r2SCAN gives In3AlAs4 (P3m1) a mean atomic volume of 27.0 Å³/atom.
HSE06 predicts that ZnAl₄P₄S (R3m, rhombohedral) (remark: without LO-TO splitting) has an ω_max(Γ) of 487 cm⁻¹.